Computed values

Within r2SCAN meta-GGA, Sr2In4O7N (Pma2, #28) (pair in the middle configuration) is found to have a minimum N–N separation of 3.410 angstrom.
The (100) surface of Ti3MoGa2 (Cmmm) (4.3 Å film) was studied in PET-OMAD-S (machine-learned potential), where its E_surf equals 1.9 J/m^2.
Within r²SCAN+SOC, a neutral native Rh interstitial in YRhAu2 (I4/mmm, #139) (supercell size: 36 atoms, reference: pure elements) (remark: doubtful: it includes the strain energy of another functional's geometry) is found to have an E_form of 3.3 eV.
Within DFT (PBEsol), the (0001) surface of Zr3N2 (R-3c) (5.2 Å film) is found to have an E_surf of 2.6 J/m^2.
Within BEEF-vdW, a neutral vacancy on the La sublattice (site 2 of 2) in La2ScZrAs4 (P2/m, #10) (supercell size: 32 atoms, reference: pure elements) (remark: doubtful: it includes the strain energy of another functional's geometry) is found to have an E_form of 4.2 eV.
Within rev-vdW-DF2, substitutional P on the Se site (site 2 of 3) in Pt5Se6Te4 (P-1, #2) (1 of 12 replaced) (remark: doubtful: it includes the strain energy of another functional's geometry) is found to have a substitution energy E_sub of 0.3 eV.
The (110) surface plane of BaScZn2 (P4/mmm, #123) (slab thickness = 5.0 Å) was studied in optB88-vdW, where its mean density of states in a window of roughly ±0.2 eV centred on E_F equals 0.965 states/eV per atom.
The (110) surface plane of ScHfIrCu (F-43m, #216) (slab thickness = 6.8 Å) was studied in r2SCAN meta-GGA, where its E_surf equals 1.6 J/m^2.
Substitutional Hf on the Ta site in TaVPd6 (P4/mmm, #123) (1 of 4 replaced) was studied in WC (remark: doubtful: the average over energy may be far from the value at the Fermi level itself, and can even change the other way), where its spin polarization ratio near the Fermi energy equals 82.51 %.
The (001) surface plane of pyrite palladium dinitride (slab thickness = 9.7 Å) was studied in mBEEF (remark: doubtful: it includes the strain energy of another functional's geometry), where its E_surf equals -1.4 J/m^2.
Cu5Al11 (P4mm) was studied in PET-MAD-S 1.6 (machine-learned potential), where its elastic stiffness c44 equals 42.13 GPa and its Poisson's ratio (Voigt–Reuss–Hill average) equals 0.293.
Experimentally, Si (phase not stated) has a band gap of 1.12 eV (indirect, intrinsic). Within HSE06 hybrid DFT, ST12 elemental silicon is found to have a computed band gap of 1.7 eV.
Within DFT (PBEsol), the (100) surface plane of Sc5NO5 (C2/m, #12) (slab thickness = 9.4 Å) is found to have a mean density of states in a window of roughly ±0.2 eV centred on E_F of 0.502 states/eV per atom.
Within HISS, the (100) surface plane of Hg2ZnO3 (Cmc2_1, #36) (slab thickness = 5.3 Å) is found to have an ionization potential (IP) of 6.6 eV.
Within DFT (PBEsol), MgCu2SiS4 (I-42m) is found to have a Debye temperature derived from elastic moduli of 372.6 K.
The (100) surface plane of Ti6Ni2N (C2/m, #12) (slab thickness = 10.1 Å) was studied in HSE06 hybrid DFT (remark: doubtful: it includes the strain energy of another functional's geometry), where its E_surf equals 2.5 J/m^2.
Within DFT (PBEsol), Te substituting for Sb (site 3 of 7) in In2Ga2Al3Sb7 (P1) (1 in 14) is found to have a computed max. energy gap near E_F of 0.315 eV and a computed energy gap between occupied and unoccupied states of 0.000 eV.
Within HSE06 hybrid DFT, substitutional Y on the La site in double perovskite MgLa2GeO6 (1 of 8 replaced) is found to have a computed max. energy gap near E_F of 6.173 eV and a computed energy gap between occupied and unoccupied states of 6.173 eV.
Nb6WCN6 (P3m1) was studied in PET-OMat-S (machine-learned potential), where its elastic stiffness c44 equals 198.5 GPa and its Poisson's ratio (Voigt–Reuss–Hill average) equals 0.228.
Within HSE06+D3(BJ), W2S3Se (R3m, #160) is found to have a computed band gap of 1.4 eV.
Ga8N2AsP3Sb2 (C2, #5) was studied in PET-MAD-S 1.6 (machine-learned potential), where its polycrystalline shear modulus in the Voigt-Reuss-Hill approximation equals 51.47 GPa, its isotropic Young's modulus in the Voigt–Reuss–Hill (VRH) scheme equals 127.8 GPa, its maximum phonon frequency at Γ (simulation cell) equals 528.0 cm-1, its mixing energy relative to Ga4NAs2Sb and Ga4NP2Sb in the I-42m structure equals 1.558 meV/atom, its Poisson's ratio (Voigt–Reuss–Hill average) equals 0.241 and its polycrystalline P-wave velocity equals 5.333 km/s.
The (010) surface plane of CaIr2B2 (Fddd, #70) (slab thickness = 9.2 Å) was studied in DFT-LDA (remark: doubtful: it includes the strain energy of another functional's geometry), where its E_surf equals 2.2 J/m^2.
Within PET-OMAD-S (machine-learned potential), SbIn3S6 (P2_1/m, #11) is found to have a volume of 23 Å³ per atom.
Within r2SCAN meta-GGA, the (110) surface of Pd5Te (C2/m) (9.2 Å film) is found to have a mean density of states in a window of roughly ±0.2 eV centred on E_F of 0.620 states/eV per atom.
Within r2SCAN meta-GGA, Hf3Pd4Ge2Si2 (C2/m, #12) is found to have a mean density of states in a window of roughly ±0.4 eV centred on E_F of 0.294 states/eV per atom.
Within r2SCAN meta-GGA, Ag substituting for Pd in L12 PdCu3 (Pm-3m) (1 in 8) is found to have a mean density of states in a window of roughly ±0.4 eV centred on E_F of 0.307 states/eV per atom.
Within r2SCAN meta-GGA, substitutional Se on the S site (site 2 of 3) in CaPS3 (P2_1/c, #14) (1 of 24 replaced) is found to have a computed max. energy gap near E_F of 3.455 eV and a computed energy gap between occupied and unoccupied states of 3.455 eV.
The (110) surface plane of B1 lead monosulfide (slab thickness = 12.5 Å) was studied in WC (remark: doubtful: it includes the strain energy of another functional's geometry), where its E_surf equals 0.4 J/m^2.
Substitutional In on the Sc site (site 1 of 3) in Y3Sc5S8 (R-3m, #166) (1 of 10 replaced) was studied in BEEF-vdW, where its mean density of states in a window of roughly ±0.4 eV centred on E_F equals 0.501 states/eV per atom.
A neutral Mo antisite on the Te site (3-fold site) in MoSn3S4Te4 (Cm, #8) (simulation box of 24 atoms) was studied in DFT (PBEsol), where its mean density of states in a window of roughly ±0.4 eV centred on E_F equals 0.436 states/eV per atom.
Within HSE06 hybrid DFT, LiTl2TiCl6 (R-3, #148) is found to have a maximum atom-resolved spin moment of 0.892 μB.
Y7ScO12 (Pm, #6) was studied in HSE06 hybrid DFT, where its computed band gap equals 4.4 eV.